| Compound | Space group | Case | Theory | Remark | Result |
|---|---|---|---|---|---|
| Sr2Ca2MgCdP4 | Cm | - | PET-OMat-S (machine-learned potential) | - | enthalpy of formation -1.0 eV atom⁻¹ |
| SrMn2F6 (10-11) surface | P-31m | 7.0-Å-thick slab | r2SCAN+rVV10 | - | conduction band minimum below the vacuum level 2.2 eV |
| V3Ga2N | P4_132 | C incorporated on the N sublattice (C_N), site fraction 1/4 | r2SCAN meta-GGA | - | substitution energy E_sub 1.2 eV |
| Zr3Ni4Si2 | P-62m | - | PET-OMat-S (machine-learned potential) | - | average volume per atom 15 Å^3/atom |
| AlSeO4F | P-1 | neutral interstitial O (O_i), 28-atom supercell | r2SCAN+D3(BJ)-ATM | - | calculated largest gap near EF 3.498 eV; calculated gap between the highest occupied and lowest unoccupied levels 3.498 eV |
| SrRuRhP2 | I-4m2 | (100) surface, 3.9 Å film | HSE06 hybrid DFT | - | work function 4.5 eV |
| Y3AgGa12 | P4/mmm | neutral Ga vacancy (site 1 of 5), 32-atom cell, from the pure elements | TM | doubtful: it includes the strain energy of another functional's geometry | ΔEf 1.4 eV |
| Ti2RuZn | P4/mmm | Ni substituting for Zn, 1 in 8 | HSE06 hybrid DFT | - | density of states N(E) averaged over approximately EF ± 0.4 eV 0.383 states/eV per atom |
| Sr2Pd3AsP2 | Immm | neutral interstitial As (As_i), 32 atoms per supercell, pure elements as reference | BEEF-vdW | doubtful: it includes the strain energy of another functional's geometry | ΔEf 2.4 eV |
| Al7NAs6 | R3 | neutral interstitial As (As_i), 42-atom supercell | r2SCAN meta-GGA | - | calculated largest gap near EF 0.379 eV; calculated gap between the highest occupied and lowest unoccupied levels 0.379 eV |
| PtSe2 | R-3m | - | r2SCAN+rVV10 | - | calculated gap between the highest occupied and lowest unoccupied levels 0.185 eV |
| YCo2Ge2 | I4/mmm | - | PBEsol+DMFT | - | largest paramagnetic-state d-shell local moment at long times 0.202 μ_B; largest instantaneous d-electron local moment 1.412 μ_B; quasiparticle mass enhancement factor m*/mb 1.333 |